Simulation summary

wurtzite AlN with Hf on 6.25% of the cation sites and compensating vacancies on 2.08% of the cation sites, stress-free, one quasi-random Al44Hf3N48 cell, uniform polarization reversal through the layered hexagonal structure; HSE06 on r2SCAN+rVV10 geometries; computed bandgap energy (at the transition state) 4.23 eV
zinc-blende InP (space group F-43m), F on P's site, neutral, F relaxed off the site, like an interstitial beside a vacancy; DFT-HSE06 (remark: rough, as an atom is too loosely held to be harmonic); F self-force constant along the softest principal axis 0.9 eV/Å²; on-site IFC of F (intermediate axis) 2.0 eV/Å²; largest eigenvalue of the on-site force-constant matrix of F 8.3 eV/Å²
2H-WSe2 (space group P63/mmc), Fe on W's site; r2SCAN+rVV10; no. of unpaired electrons for defect charge +1 1; no. of unpaired electrons for defect charge -1 3; no. of unpaired electrons for defect charge -2 4; no. of unpaired electrons for defect charge -3 5; Fe site-projected magnetic moment inside the PAW augmentation sphere, defect charge +1 1.48 Bohr magnetons; Fe site-projected magnetic moment inside the PAW augmentation sphere, defect charge -1 2.60 Bohr magnetons
alpha-Al2O3 (space group R-3c), interstitial H next to interstitial H, charge +1, spin 1/2, about C1 symmetry, nucleus: O with 1 H at 1.06 Å and 4 Al at 1.91 to 2.15 Å, 2.14 Å from the atom with the most spin; r2SCAN on HSE06 geometries (remark: this charge is never the stable one); ¹⁷O nuclear quadrupole coupling e²Qq/h -4.68 MHz; Voronoi spin population of the atom 0.101 electrons